With DD-RSH-CAM, we obtain for Ta<sub>Hf</sub> in polar orthorhombic HfO<sub>2</sub> (Pca2<sub>1</sub>, No. 29) (remark: spin-orbit coupling matters here, and is left out; less sure for a partly filled d or f shell; this method missed its lab check) a charge-state transition level (+1/0) referenced to the VBM of 5.31 eV, a charge-state transition level (+1/0) under the CBM of 1.79 eV, a charge-state transition level (0/-1) referenced to the VBM of 5.79 eV, a charge-state transition level (0/-1) under the CBM of 1.32 eV, a charge-state transition level (-1/-3) referenced to the VBM of 6.09 eV and a charge-state transition level (-1/-3) under the CBM of 1.02 eV. Calculations on Rh<sub>Mo</sub> in 2H-MoS<sub>2</sub> with r2SCAN+rVV10 with HSE06 band edges (remark: less sure for a partly filled d or f shell) yield a charge-state transition level (+1/0) referenced to the VBM of 0.36 eV, a charge-state transition level (+1/0) under the CBM of 1.11 eV, a charge-state transition level (0/-1) referenced to the VBM of 0.79 eV and a charge-state transition level (0/-1) under the CBM of 0.69 eV.